Crystal; Symmetry; Theory; Result
trigonal Al1 As1 In2 P2; No. 156; GW (G0W0 from PBE); calculated band gap 1.26 eV
hexagonal ordered W0.5Mo0.5Te2; No. 187; optB88-vdW; electron effective mass m* 0.90 m0